DFT results

Crystal, Case, Method, Remark, ¹⁷O NMR quadrupolar coupling parameter C_Q [MHz], Quadrupolar asymmetry
amorphous InGaZnO4 of low density (5.24 g/cm³), "O atom (bonded to 2 In and 2 Zn; 3.77 Å from the defect) at interstitial H (charge -1; as H on metal; nearest metals Ga at 1.6 Å, Zn at 1.8 Å, Ga at 3.0 Å, Zn at 3.2 Å and Ga at 3.3 Å)", DFT (r2SCAN), such values missed their lab check; a learned potential made the glass; usually not the lowest form at this charge, 2.15, 0.56